Formula & Space group & System & Functional & Remark & Result \\
\hline
o-hafnia & No. 29 & vacancy–hydrogen defect pair (V_Hf–H_i) & r2SCAN & - & metastable ε(-/2-) − Ev 0.92 eV; metastable ε(2-/3-) − Ev 0.71 eV \\
monoclinic ZrO2 & P21/c & N on O's site next to Ti on Zr's site & HSE06 & N_O–Ti_Zr(+7) may not be converged & metastable ε(7+/6+) − Ev 0.51 eV; metastable Ec − ε(7+/6+) 4.70 eV \\